Na₂O₈P₂Ti (space group #147)
functional: HSE
computed band gap E_g: 4.7 eV

Li4MnTiO6 (space group C2)
functional: HSE
computed band gap E_g: 4.1 eV

AsCaNSr₂ (space group #74)
functional: HSE
computed band gap E_g: 1.1 eV

Al₃MoSc₂ (space group #166)
functional: r²SCAN
computed band gap E_g: 0.0 eV

At₆GdLi₃ (space group #5)
functional: r²SCAN+rVV10
computed band gap E_g: 2.1 eV

KSb₂Se₆Th (space group #14)
functional: HSE
computed band gap E_g: 1.1 eV

MgZnS2 (space group Pmc21)
functional: HSE
computed band gap E_g: 3.9 eV

O₂SSrZr (space group #99)
functional: HSE
computed band gap E_g: 4.2 eV

Ba₃I₂S₄ (space group #15)
functional: r²SCAN+rVV10
computed band gap E_g: 2.5 eV

Mg₁₉Si₁₂Sr₅ (space group #189)
functional: HSE
computed band gap E_g: 0.0 eV

Sr2Au2BiP (space group P-6m2)
functional: HSE
computed band gap E_g: 0.0 eV

Cs₂Se₃V (space group #63)
functional: HSE
computed band gap E_g: 1.4 eV

Be₂F₈HgTl₂ (space group #166)
functional: HSE
computed band gap E_g: 3.9 eV

NaInF3 (space group C2/m)
functional: r²SCAN
computed band gap E_g: 2.8 eV

CaLaMnO₆Ti (space group #7)
functional: r²SCAN+U
computed band gap E_g: 0.5 eV

Cu₂F₆H₃ (space group #15)
functional: r²SCAN+U
computed band gap E_g: 0.2 eV

C₁₉H₁₁Cl₂MnN₃ (space group #2)
functional: HSE
computed band gap E_g: 2.5 eV

Ce₆Os₂Pb (space group #12)
functional: r²SCAN
computed band gap E_g: 0.0 eV

CsF₆RbTe (space group #143)
functional: HSE
computed band gap E_g: 6.2 eV

BaCrCsH₆ (space group #156)
functional: HSE
computed band gap E_g: 4.2 eV

HoMn₆Sn₆ (space group #191)
functional: r²SCAN
remark: 4f levels left out
computed band gap E_g: 0.0 eV

Ho₂O₄Sr (space group #62)
functional: HSE
remark: 4f levels left out
computed band gap E_g: 5.3 eV

ZrPd5Ge (space group P4/mmm)
functional: HSE
computed band gap E_g: 0.0 eV

Ba₂MgO₁₂Te₃ (space group #166)
functional: HSE
computed band gap E_g: 3.5 eV

AlCu₃Te₄ (space group #215)
functional: HSE
computed band gap E_g: 0.0 eV

Bi₂O₆SrZr (space group #146)
functional: HSE
computed band gap E_g: 4.2 eV

Al₂As₂Ca (space group #166)
functional: HSE
computed band gap E_g: 0.7 eV

Cs₂MgS₄Si (space group #70)
functional: HSE
computed band gap E_g: 4.3 eV

Ti2RuPdSb2 (space group I-42d)
functional: GW (G0W0@r²SCAN)
computed band gap E_g: 0.9 eV

Li2MnCl4 (space group Imma)
functional: HSE
computed band gap E_g: 5.1 eV

Al₂F₂O₄Sn (space group #62)
functional: HSE
computed band gap E_g: 5.0 eV

FrCuCm₂S₄ (space group #63)
functional: HSE
computed band gap E_g: 1.9 eV